Simulation summary

According to PET-OMAD-S+D3(BJ) (machine-learned potential), neutral V_Cd in cadmium mercury zinc selenide Cd2HgZnSe4 (P-4m2, tetragonal) (32-atom simulation cell, with respect to the elemental phases) has a ΔEf of 2.80 eV.

According to GGA-PBEsol, Hf3Zr2MnGaSb2 (Amm2, orthorhombic) has a mean Mn–neighbor distance (11 nearest neighbors) of 3.096 Å.

According to GGA-PBEsol, a neutral Mn vacancy in YMn2Al5 (I4/mmm) (32-atom cell) has a density of states N(E) averaged over approximately EF ± 0.4 eV of 0.525 states/eV per atom, a spin polarisation near the Fermi level of -22.58 %, a M_tot per cell of 15.22 Bohr magnetons and a maximum spin magnetic moment on a single atom of 2.461 Bohr magnetons.

According to SevenNet-0 (machine-learned potential), BaCaCoNaN (Imma) (remark: doubtful: the cell and its end members may not have kept one structure) has an excess enthalpy over a mechanical mixture of P4/mmm Ba2CoNaN and P4/mmm Ca2CoNaN of 31.29 meV per atom.

At the GGA-PBEsol level, the (311) surface of L12 AuCu3 (Pm-3m) (6.7 Å film) shows a density of states N(E) averaged over approximately EF ± 0.2 eV of 0.287 states/eV per atom.

At the GGA-PBEsol level, Ag4Zn2Ga5 (C2/m) shows a B0 of 88 GPa.

At the r2SCAN+D3(BJ) level, the (11-20) surface of InGa4NAs4 (R3m, rhombohedral) (film 5.9 angstroms in thickness) shows a conduction band minimum below the vacuum level of 4.44 eV.

At the GGA-PBEsol level, the barium silver gold oxide Ba4AgAuO6 (Cmcm, orthorhombic) shows a ΔEf of -1.97 eV per atom.

At the GGA-PBEsol level, Bi_Si (site 6 of 7) in Si7C3Ge4 (P1, triclinic) (site fraction 1/14) shows a density of states N(E) averaged over approximately EF ± 0.4 eV of 0.130 states/eV per atom.

At the DFT-LDA level, the (100) surface of AgSbSe3 (C2/m, monoclinic) (film 6.8 angstroms in thickness) (remark: doubtful) shows a work function φ of 5.50 eV.

According to r2SCAN+D4, neutral F_i in In5AlAs4Sb2 (P3m1, trigonal) (36-atom simulation cell, with respect to the elemental phases) (remark: doubtful: it includes the strain energy of another functional's geometry) has a ΔEf of -2.71 eV.

According to r2SCAN+SOC, Zn_Sn in intermetallic Y10In3Sn3 (P-62m, hexagonal) (site fraction 1/6) has a density of states N(E) averaged over approximately EF ± 0.4 eV of 0.788 states/eV per atom.

At the HSE level, the (100) surface of ordered ZrIn0.5Al0.5 (I-4m2, tetragonal) (film 4.1 angstroms in thickness) shows a work function φ of 3.72 eV.

At the r²SCAN level, Ta_In in chalcopyrite CuInSe2 (I-42d, tetragonal) (site fraction 1/8) shows a M_tot per cell of 1.926 Bohr magnetons and a maximum spin magnetic moment on a single atom of 1.091 Bohr magnetons.

At the GGA-PBEsol level, the (010) surface of TiPt2 (Immm) (11.3 Å film) shows a work function φ of 4.60 eV.

According to HSE, the (100) surface of intermetallic Ir4CuGa3 (I4/mmm, tetragonal) (film 6.4 angstroms in thickness) (remark: doubtful: it includes the strain energy of another functional's geometry) has a surface energy per unit area of 1.98 J/m2.